First-principles data

r2SCAN+rVV10 run on Co2Ga2Rh3Te8 [P-3m1], (0001) surface finished: surface energy = 0.16 J/m²